Calculated properties

Within DFT (r2SCAN), the coincidence interface of B20 CoSi(001) with O-terminated α-quartz SiO2(0001) (8:7 supercell match, relative rotation 0°, with the strain (2.9% and 1.8%) applied to SiO2) (remark: not checked against measurements; an idealized interface; a lower structure may exist; the partner has distorted; the bare oxygen-rich face may have a lower form; the interface was relaxed in a higher electronic state; its electronic or magnetic state is unsure) is found to have a work of cleaving inside the CoSi, leaving its interfacial layer attached of 3.19 J/m².
Within r²SCAN+rVV10, the coincidence interface of B20 CoSi(001) with bcc Ta(110) (6:15 lattice match, 1° rotation, strains of 2.7% and -3.2% in Ta) (remark: not checked against measurements; an idealized interface; the interface was relaxed in a higher electronic state; its electronic or magnetic state is unsure) is found to have a work of cleaving inside the CoSi, leaving its interfacial layer attached of 3.73 J/m².
the coincidence interface of B20 CoSi(001) with Ru(0001) (5:15 lattice match, 11.6° rotation, strains of 2.5% and -1.4% in Ru) was studied in DFT (r2SCAN) (remark: not checked against measurements; an idealized interface; the interface was relaxed in a higher electronic state; its electronic or magnetic state is unsure), where its work of cleaving inside the CoSi, leaving its interfacial layer attached equals 3.40 J/m².
the coincidence interface of B20 CoSi(001) with TiN(001) (4:9 supercell match, relative rotation 0°, with the strain (-2.4% and -2.4%) applied to TiN) was studied in r²SCAN+rVV10 (remark: not checked against measurements; an idealized interface; the interface was relaxed in a higher electronic state), where its work of cleaving inside the CoSi, leaving its interfacial layer attached equals 3.48 J/m².
the coincidence interface of B20 CoSi(001) with Ti(0001) (6:15 lattice match, 0° rotation, strains of 3.4% and -0.5% in Ti) was studied in DFT (r2SCAN) (remark: not checked against measurements; an idealized interface; the partner is strained, as a thick film wouldn't be; the partner has distorted; the interface was relaxed in a higher electronic state; its electronic or magnetic state is unsure), where its work of cleaving inside the CoSi, leaving its interfacial layer attached equals 3.43 J/m².